[DFT (r2SCAN)] a-In–Ga–Zn–O with cation ratio In:Ga:Zn = 2:1:3, O atom (bonded to 1 In, 1 Ga and 2 Zn; to 1 In, 1 Ga and 1 Zn without the defect; 3.83 Å from the defect) at an O vacancy (charge +2; the missing O was bonded to 2 Ga and 1 Zn; nearest metals Ga at 1.4 Å, Zn at 2.2 Å, Ga at 2.5 Å, Zn at 2.7 Å and Zn at 2.8 Å) (remark: such values missed their lab check; a learned potential made the glass; includes a lasting rearrangement of the glass; the sign means little, as η is near 1): NQCC C_Q for ¹⁷O = 3.13 MHz, quadrupole asymmetry parameter η = 0.95
[DFT (r2SCAN)] tetragonal SrTiO3, substitutional cadmium impurity at the titanium site, N↑ − N↓ equivalent to 1 μB at q = -1 and 0 μB at q = -2 (remark: one charge is never the lowest (negative U); one charge would lose its carrier to a band; depends on the cell's size; may include a distortion of the host itself; from an extrapolated curve; such values missed their lab check): reorganization energy in charge state -1, from the optimized geometry of charge state -2 = 0.50 eV, mean number of phonons emitted (Huang–Rhys factor) on relaxing in charge state -1 from the charge -2 geometry = 9.9
[rev-vdW-DF2] Ru(0001) with 0.25 ML of O in hcp hollows, (2×2), band of the antisymmetric deformation of CH3 bonded to three Ru (the higher in wavenumber of 2 such; one mode per cell) at the reacting site after the step AlMe3 → AlMe2* + Me*, computational cell 1.0 nm² in area (remark: such values missed their lab check in r2SCAN+rVV10; the product may have lower forms): harmonic frequency = 1378 1/cm
[DFT (r2SCAN)] Mo in Im-3m, cubic, Cu-S pair (Cu on Mo's site and S on Mo's site), 108-site supercell, 2.36 Å apart on lattice sites 2.73 Å apart, no shared host neighbours: shortest sulfur-molybdenum distance = 2.55 Å, displacement of S from the ideal lattice site = 0.49 Å